{"compound": "ZrSi on Si(110), with segregated As", "method": "r2SCAN with HSE06 band edges", "remark": "this method failed its lab check", "Schottky barrier to the conduction band [eV]": 0.25, "Schottky barrier to the valence band [eV]": 0.87}
{"compound": "cubic gold(111)/monoclinic gadolinium niobate (010) junction", "method": "r2SCAN+rVV10", "shortest interatomic distance across the interface [Å]": 2.50, "interface dipole potential [eV]": 0.55}
{"compound": "Pnma Sb2Se3(100) on P213 RuSi(110)", "method": "r2SCAN+rVV10", "ideal work of separation [J/m²]": 1.27, "shortest interatomic distance across the interface [Å]": 2.33, "interface dipole potential [eV]": -0.43}
{"compound": "film of Cu2As on zinc oxide (10-10)", "method": "r2SCAN with HSE06 band edges", "remark": "this method failed its lab check", "Schottky barrier to the conduction band [eV]": 0.04, "Schottky barrier to the valence band [eV]": 2.46}
{"compound": "P4/nmm SrTiN2(001) on P63/mmc MoS2(0001)", "method": "r2SCAN+rVV10 with HSE06 band edges", "ΔE_v (SrTiN2 relative to MoS2) [eV]": 0.68, "ΔE_c (SrTiN2 relative to MoS2) [eV]": 1.15}
{"compound": "4H-SiC covered by a-Ho0.8Sn0.2O1.6", "method": "r2SCAN meta-GGA", "remark": "a learned potential made the glass", "volumetric mass density of the gate dielectric [g/cm^3]": 8.237, "electronic dielectric constant of the gate insulator": 3.878}
{"compound": "monoclinic strontium metaniobate (101)/monoclinic ditellurium pentoxide (001) heterostructure", "method": "r2SCAN+rVV10 with HSE06 band edges", "ΔE_v (SrNb2O6 relative to Te2O5) [eV]": -0.08, "ΔE_c (SrNb2O6 relative to Te2O5) [eV]": 1.09}
{"compound": "film of nickel arsenide on cadmium sulfide (0001)", "method": "r2SCAN with HSE06 band edges", "remark": "this method failed a lab check: a barrier's change between two contacts on one III–V crystal; this method failed a lab check: a barrier's change between two nitrides or other such compounds on Si or Ge", "Schottky barrier to the conduction band [eV]": 0.36, "Schottky barrier to the valence band [eV]": 1.81}